First-principles data

Crystal	Space group	Case	Method	Result
TaScN2O	Ima2	-	MVS	mean electron mass 0.47 m_e
rhodium tin antimonide (Rh6SnSb)	Fm-3m	-	PBEsol	density of states within about 0.4 eV of the Fermi level 0.987 states/eV per atom
Hg2Cd2Se3Te	P3m1	-	r2SCAN	lattice constant a 4.428 Å; lattice constant c 14.49 Å
intermetallic Ni5Cu2Au2	Immm	-	MACE-MPA-0 (machine-learned potential)	bulk modulus 157 GPa
tungsten ruthenium germanide (WRuGe2)	Fm-3m	-	r2SCAN	lattice constant a 6.133 Å; density 12.39 g/cm³; mean distance to the nearest neighbour 2.656 Å; shortest distance between two atoms 2.656 Å
KLiO	Cmce	(001) surface, 6.4 Å film	HSEsol	electron affinity 1.45 eV
AuAl8	I4/mmm	-	HSE06	density of states within about 0.2 eV of the Fermi level 0.273 states/eV per atom
CoNi5	P-6m2	(11-20) surface, 4.9 Å film	PBEsol	density of states within about 0.2 eV of the Fermi level 1.713 states/eV per atom; spin polarisation near the Fermi level -81.79 %; largest spin moment on one atom 1.950 μB
Ga7InP5As3	Cm	neutral As vacancy (site 1 of 3), 32-atom cell, chemical potentials of the pure elements	r2SCAN+D3(BJ)-ATM	defect formation energy 3.58 eV
Zr5Sb3S	P-31m	neutral Sb vacancy, 54-atom cell	r2SCAN+rVV10	density of states within about 0.4 eV of the Fermi level 0.557 states/eV per atom
intermetallic Ta3Mo2	I4/mmm	neutral H in an interstitial position, periodic cell with 25 atoms	LDA	density of states within about 0.4 eV of the Fermi level 0.789 states/eV per atom
TaIr8	I4/mmm	(110) surface, 11.6 Å film	PBEsol	work function 5.35 eV